{"compound": "sodium aurate", "space_group": "Cmcm, #63", "system": "Co_Au, on 1 of 8 sublattice sites", "method": "DFT (r2SCAN)", "net spin moment of the cell [μB]": 2, "largest spin moment on one atom [μB]": 1.618}
{"compound": "epsilon-iron monosilicide", "system": "In_Fe, on 1 of 16 sublattice sites", "method": "DFT (LDA)", "remark": "doubtful: the moment doesn't fit the electron count, so bands are partly filled on this k-mesh", "net spin moment of the cell [μB]": 1.827, "largest spin moment on one atom [μB]": 0.320}
{"compound": "LiScRhSb", "space_group": "F-43m", "system": "neutral Rh-on-Li antisite, 64-atom cell", "method": "DFT (r2SCAN)", "net spin moment of the cell [μB]": 2, "largest spin moment on one atom [μB]": 0.822}
{"compound": "In2Al5As7", "space_group": "Cm", "system": "neutral In-on-As antisite (site 7 of 7), 42-atom cell", "method": "DFT (LDA)", "remark": "doubtful: the moment doesn't fit the electron count, so bands are partly filled on this k-mesh", "net spin moment of the cell [μB]": 0.500, "largest spin moment on one atom [μB]": 0.076}
{"compound": "BaSr2GaO4F", "space_group": "I4/mcm", "system": "Ge substituting for Ga, 1 in 4", "method": "BEEF-vdW", "net spin moment of the cell [μB]": 1.003, "largest spin moment on one atom [μB]": 0.203}
{"compound": "B4 Fe3 La1 O12", "space_group": "R32, #155", "system": "S_O (site 3 of 3), 4.17% S doping", "method": "r2SCAN+rVV10", "remark": "not the ground state", "net spin moment of the cell [μB]": 30, "largest spin moment on one atom [μB]": 4.089}
{"compound": "ordered InP0.5As0.5", "space_group": "P3m1, #156", "system": "neutral V_As (site 3 of 4), supercell of 48 atoms", "method": "DFT (LDA)", "remark": "doubtful: the moment doesn't fit the electron count, so bands are partly filled on this k-mesh", "net spin moment of the cell [μB]": 0.668, "largest spin moment on one atom [μB]": 0.120}
{"compound": "VNbO4", "space_group": "Pmma", "system": "Hf substituting for V, 1 in 4", "method": "DFT (r2SCAN)", "net spin moment of the cell [μB]": 6.999, "largest spin moment on one atom [μB]": 1.451}
{"compound": "Pt3Al", "space_group": "I4/mcm", "system": "Cr substituting for Al, 1 in 8", "method": "DFT (r2SCAN)", "remark": "doubtful", "net spin moment of the cell [μB]": 3.022}
{"compound": "Mo1 S1 Te1", "space_group": "P-6m2, #187", "system": "neutral V_S, supercell of 54 atoms", "method": "rVV10", "remark": "doubtful: the moment doesn't fit the electron count, so bands are partly filled on this k-mesh", "net spin moment of the cell [μB]": 2.944, "largest spin moment on one atom [μB]": 0.670}
{"compound": "ordered Pb2SnS1.5Te1.5", "space_group": "P3m1, #156", "system": "Ga_Sn (next to 3 S and 3 Te), on 1 of 6 sublattice sites", "method": "hybrid DFT (HSE06)", "remark": "doubtful", "net spin moment of the cell [μB]": 0.499, "largest spin moment on one atom [μB]": 0.022}
{"compound": "Li2BaNb2O7", "space_group": "I4/mmm", "system": "neutral Nb-on-Li antisite, 24-atom cell", "method": "DD-RSH-CAM", "remark": "doubtful", "net spin moment of the cell [μB]": 0.000, "largest spin moment on one atom [μB]": 0.000}
{"compound": "As4 B1 Ga1 In2", "space_group": "Pmm2, #25", "system": "S_As (next to 2 B), on 1 of 16 sublattice sites", "method": "DFT-PBEsol", "remark": "doubtful: the moment doesn't fit the electron count, so bands are partly filled on this k-mesh", "net spin moment of the cell [μB]": 0.630, "largest spin moment on one atom [μB]": 0.159}
{"compound": "As1 Ga2 In4 Sb5", "space_group": "P3m1, #156", "system": "Hg_In (site 2 of 4), on 1 of 12 sublattice sites", "method": "PBEsol+D3(BJ)", "remark": "doubtful", "net spin moment of the cell [μB]": 0.334, "largest spin moment on one atom [μB]": 0.027}
{"compound": "LiBi4Nb3O14", "space_group": "C2/c", "system": "neutral Bi vacancy (7-fold site), 44-atom cell", "method": "WC", "net spin moment of the cell [μB]": 1, "largest spin moment on one atom [μB]": 0.175}
{"compound": "lanthanum orthovanadate", "space_group": "P2_1/c, #14", "system": "H_O (site 1 of 4), on 1 of 16 sublattice sites", "method": "TASK", "net spin moment of the cell [μB]": 1, "largest spin moment on one atom [μB]": 0.989}
{"compound": "In3Al3N4P2", "space_group": "P1", "system": "neutral Al vacancy (site 2 of 3), 24-atom cell", "method": "MN15-L", "net spin moment of the cell [μB]": 1, "largest spin moment on one atom [μB]": 0.284}
{"compound": "M-type yttrium orthotantalate", "system": "K_Y, on 1 of 8 sublattice sites", "method": "PBEsol+SOC", "net spin moment of the cell [μB]": 2, "largest spin moment on one atom [μB]": 0.495, "largest orbital moment on one atom, in size [μB]": 0.002}
{"compound": "Br1 C1 Cl1 N2 Sr2", "space_group": "Cm, #8", "system": "Ga_C, 25% Ga doping", "method": "vdW-DF-C09", "net spin moment of the cell [μB]": 1, "largest spin moment on one atom [μB]": 0.559}
{"compound": "K1 La1 O6 Ti2", "space_group": "P4/mmm, #123", "system": "neutral V_Ti, supercell of 40 atoms", "method": "vdW-DF-cx", "remark": "doubtful: the moment doesn't fit the electron count, so bands are partly filled on this k-mesh", "net spin moment of the cell [μB]": 3.837, "largest spin moment on one atom [μB]": 0.831}
{"compound": "ordered W0.75Mo0.25Se0.75Te1.25", "space_group": "P3m1, #156", "system": "substitutional vanadium on the tungsten site (next to 6 Se), on 1 of 9 sublattice sites", "method": "DFT (r2SCAN)", "remark": "doubtful", "net spin moment of the cell [μB]": 0.239, "largest spin moment on one atom [μB]": 0.420}
{"compound": "orthorhombic perovskite strontium zirconium trioxide", "space_group": "Pnma, #62", "system": "Bi_Sr, on 1 of 8 sublattice sites", "method": "DFT (r2SCAN)", "net spin moment of the cell [μB]": 1}
{"compound": "Fe1 Ir6 Mo1", "space_group": "P4/mmm, #123", "system": "neutral V_Mo, supercell of 32 atoms", "method": "r2SCAN+rVV10", "remark": "not the ground state; doubtful", "net spin moment of the cell [μB]": 14.72}
{"compound": "ReSTe", "space_group": "F-43m", "system": "Sn substituting for Re, 1 in 16", "method": "DFT-PBEsol", "remark": "doubtful: the moment doesn't fit the electron count, so bands are partly filled on this k-mesh", "net spin moment of the cell [μB]": 1.75, "largest spin moment on one atom [μB]": 0.352}